Computed values

- gas-phase reaction Cr(Me-amd)3 + H2O → Cr(OH)(Me-amd)2 + HMe-amd, Me-amd: N,N'-dimethylacetamidinato: ωB97M(2)//PBE0-D3(BJ) (remark: not checked against measurements; the saddle lies below the separated products; a lower saddle may have been missed; the barrier from the reactants' complex may be much higher) activation enthalpy at 298 K (one step, from separated reactants) 25.1 kJ/mol
- reaction CpNi(C3H5)(g) + Si2H6(g) → CpNiH(g) + CH2CHCH2SiH2SiH3(g): PW6B95-D3(BJ)//ωB97X-D3(BJ) (remark: not checked against measurements; the saddle lies below the separated products; part of the path wasn't followed, so the barrier may be higher) activation enthalpy at 298 K (from separated reactants, singlet path) 94.7 kJ/mol
- gas-phase reaction ScMe3 + H2O → ScMe2(OH) + CH4: ωB97M-V//PBE0-D3(BJ) (remark: not checked against measurements; the reactants first form a complex; the barrier from the reactants' complex may be much higher) activation enthalpy at 298 K (one step, from separated reactants) -90.4 kJ/mol, Gibbs energy of activation at 298 K and 1 bar (one step, from separated reactants) -44 kJ/mol, Gibbs energy of activation at 500 K and 1 bar (one step, from separated reactants) -12 kJ/mol, Gibbs energy of activation at 700 K and 1 bar (one step, from separated reactants) 19 kJ/mol
- gas-phase reaction TiH4 + H2O → TiH3(OH) + H2: r2SCAN-D4//PBE0-D3(BJ) (remark: not checked against measurements; the reactants first form a complex; the barrier from the reactants' complex may be much higher) activation enthalpy at 298 K (one step, from separated reactants) -74.0 kJ/mol
- gas-phase reaction Hf(OMe)4 + NH3 → Hf(NH2)(OMe)3 + MeOH: CCSD(T)//PBE0-D3(BJ) (remark: not checked against measurements; the saddle lies below the separated products; the barrier from the reactants' complex may be much higher) activation enthalpy at 298 K (one step, from separated reactants) 39.3 kJ/mol
- gas-phase reaction SiMe3(NEt2) → SiMe3(NHEt) + C2H4: CCSD(T)//PBE0-D3(BJ) (remark: not checked against measurements) activation enthalpy at 298 K (one step) 278.3 kJ/mol
- gas-phase reaction SnCl3(OMe) → SnHCl3 + HCHO: CCSD(T)//PBE0-D3(BJ) (remark: not checked against measurements) activation enthalpy at 298 K (one step) 234.3 kJ/mol
- gas-phase reaction SiHMe3 + H2O → SiMe3(OH) + H2: r2SCAN-D4//PBE0-D3(BJ) (remark: not checked against measurements; the barrier from the reactants' complex may be much higher) activation enthalpy at 298 K (one step, from separated reactants) 139.9 kJ/mol
- gas-phase reaction RuBr3 + NH3 → RuBr2(NH2) + HBr: CCSD(T)//PBE0-D3(BJ) (remark: not checked against measurements; the program warned about an electronic state; the products need a change of spin; the barrier from the reactants' complex may be much higher) activation enthalpy at 298 K (one step, from separated reactants) 36.7 kJ/mol
- the gas-phase reaction Mo(EtCp)2H2 + NH3 → Mo(EtCp)H2(NH2) + EtCpH: PBE0-D3(BJ) (remark: not checked against measurements; the saddle lies below the separated products; the barrier from the reactants' complex may be much higher) activation enthalpy at 298 K (one step, from separated reactants) 187.7 kJ/mol, activation entropy at 298 K and 1 bar (one step, from separated reactants) -154 J/(mol K)
- VOCl3 + CH3OH → V(CH3O)(OH)Cl3 (addition, gas phase): PW6B95-D3(BJ)//ωB97X-D3(BJ) (remark: not checked against measurements) activation enthalpy at 298 K (from separated reactants, singlet path) 112.6 kJ/mol
- gas-phase reaction In(NEtMe)3 + H2O → In(NEtMe)2(OH) + HNEtMe: ωB97M(2)//PBE0-D3(BJ) (remark: not checked against measurements; the saddle lies below the separated products; the reactants first form a complex; the barrier from the reactants' complex may be much higher) activation enthalpy at 298 K (one step, from separated reactants) -49.1 kJ/mol